Calculated properties

We ran r²SCAN+rVV10 on V2TeSe3 (Pm) (remark: the magnetic order is undecided) and found that its magnetic moment per atom is 0.42 μ_B/atom.
When ordered BiSbTe$_{0.5}$Se$_{2.5}$ (Pm) is calculated with r²SCAN+rVV10, the vacuum level difference across the freestanding monolayer is 0.40 eV.
When Mg$_4$Ti$_3$VN$_8$ (P6$_3$/mmc) is calculated with r2SCAN meta-GGA (remark: the magnetic order is undecided), the largest site-resolved magnetic moment is 0.85 Bohr magnetons, the magnetization is 0.08 T, the magnitude of the spin polarisation P at the Fermi energy is 62 % and the magnetic energy difference ΔE = E$_{other}$ − E$_{FM}$ (lowest-energy other order) is 0.0 meV per magnetic atom.
When CuCrO$_4$ (Cmcm) is calculated with r²SCAN+U, the density is 4.28 g/cm3 and the decomposition energy (negative if stable) is 11 meV atom⁻¹.
We ran r2SCAN meta-GGA on Sc$_2$Be$_3$C$_3$ (P6$_3$/mmc) and found that its incompressibility is 177 GPa.
We ran r²SCAN+rVV10 on CuGaGeP3 (I-42d) and found that its density is 4.36 g/cm3, its decomposition energy (negative if stable) is 71 meV atom⁻¹, its cohesive energy per atom is 3.85 eV per atom and its N(E$_F$) is 0.49 per eV per atom.
When ReMn (Pmc2$_1$) is calculated with r2SCAN meta-GGA, the density is 14.12 g/cm3, the decomposition energy (negative if stable) is 43 meV atom⁻¹, the cohesive energy per atom is 5.37 eV per atom and the N(E$_F$) is 0.49 per eV per atom.
When NiFe$_3$O$_5$F (P2$_1$) is calculated with derived from the RPA on the spins' coupling (on r²SCAN+U's orbitals), the RPA stabilization energy of the lowest antiferro- or ferrimagnetic order over FM is 198 meV per magnetic atom.
We ran r²SCAN+rVV10 on ReBr$_2$Cl$_2$ (Fdd2) and found that its computed band-gap energy is 0.87 eV.
When ordered Ba$_{0.5}$Ca$_{0.5}$TcO$_3$ (R3) is calculated with r2SCAN meta-GGA, the E$_{form}$ is -2.37 eV per atom.
When ordered Sr$_{0.5}$Ca$_{0.5}$HfO$_3$ (Cmcm) is calculated with r2SCAN meta-GGA, the magnetic moment per atom is 0.00 μ_B/atom.
When BiSbCl8 (Pnma) is calculated with rev-vdW-DF2, the average volume per atom is 29.6 Å³ per atom.
When K$_2$Nb$_4$O$_{11}$ (P1) is calculated with DFT (PBEsol), the density is 4.90 g/cm3 and the decomposition energy (negative if stable) is 21 meV atom⁻¹.
When La2Be2ZrO7 (P-421m) is calculated with r2SCAN meta-GGA, the average volume per atom is 13.0 Å³ per atom.
When ZrSn$_2$O$_4$ (C2/m) is calculated with r²SCAN+rVV10, the incompressibility is 43 GPa.
We ran r²SCAN+rVV10 on Ni$_2$TeS$_2$ (P3) and found that its density is 5.78 g/cm3, its decomposition energy (negative if stable) is 37 meV atom⁻¹, its cohesive energy per atom is 4.09 eV per atom and its N(E$_F$) is 0.42 per eV per atom.
When ZrN (P63/mmc) (no spin) is calculated with r2SCAN meta-GGA, the density is 7.23 g/cm3, the cohesive energy per atom is 7.19 eV per atom and the N(E$_F$) is 0.10 per eV per atom. When ZrN (NaCl type, Fm-3m) is measured, the cohesive energy is 7.25 eV per atom. When ZrN (rocksalt, Fm-3m) is measured, the density is 7.3 g/cm³ (X-ray density).
When TlSnO$_3$ (R$\bar{3}$) is calculated with r²SCAN+rVV10, the magnetic moment per atom is 0.00 μ_B/atom.
We ran r²SCAN+U on CaMnSi$_2$O$_6$ (C2/c) and found that its elastic shear modulus is 58 GPa and its Young's modulus is 147 GPa.
We ran r2SCAN meta-GGA on Co$_2$Ru$_5$ (Cm) and found that its largest site-resolved magnetic moment is 2.02 Bohr magnetons and its magnitude of the spin polarisation P at the Fermi energy is 20 %.
We ran r²SCAN, Reuss's bound at 300 K on Ruddlesden-Popper Ba$_2$ZrO$_4$ and found that its r2SCAN Reuss-averaged bulk modulus at 300 K is 110.8 GPa.
We ran HSE06 hybrid DFT on B$_3$N$_3$I$_2$ (Cm) and found that its computed smallest valence-to-conduction band separation at the same k-point is 1.90 eV.
When BaSrZr2O6 (I-42m) is calculated with HSE06 hybrid DFT, the computed band-gap energy is 5.03 eV.
We ran r²SCAN+U on NiZr2O5 (P-1) and found that its magnetic moment per atom is 0.00 μ_B/atom.
When Ta$_3$Se$_4$ (Pnnm) is calculated with r²SCAN+rVV10, the density is 10.49 g/cm3, the cohesive energy per atom is 5.85 eV per atom and the N(E$_F$) is 0.301 per eV per atom.
We ran r²SCAN+U+rVV10 on VN$_2$O$_7$ (P2$_1$/c) and found that its average volume per atom is 12.8 Å³ per atom.
When triplite-type LiFe(SO$_4$)F (element: Li) is calculated with PBEsol+U+V (each end's U and V by linear response), the V$_{avg}$ for 100% Li extraction from PBEsol+U+V is 4.21 V.
When W$_2$Ga$_3$Si (Cmce) (no spin) is calculated with r2SCAN meta-GGA, the density is 9.86 g/cm3, the cohesive energy per atom is 4.82 eV per atom and the N(E$_F$) is 0.43 per eV per atom.
When KTl$_8$SbTe$_6$ (I4/m) is calculated with r²SCAN+rVV10, the elastic shear modulus is 14.4 GPa and the Young's modulus is 36 GPa.
We ran r²SCAN+rVV10 on TaFe$_2$As$_3$ (P$\bar{6}$m2) and found that its density is 8.70 g/cm3, its cohesive energy per atom is 4.59 eV per atom and its N(E$_F$) is 0.54 per eV per atom.
When Sr$_3$ScTiO$_6$ (R$\bar{3}$c) is calculated with r2SCAN meta-GGA, the density is 4.95 g/cm3 and the cohesive energy per atom is 6.11 eV per atom.
We ran r²SCAN+rVV10 on the (101) surface of NO2 (P-1) and found that its surface energy σ is 0.16 J/m^2.